PET-OMAD-S+D3(BJ) (machine-learned potential) predicts that Ga5InBAs7 (R3m) (uniaxially strained by -1.5% along [0001]) has a volume of 21 Å³ per atom.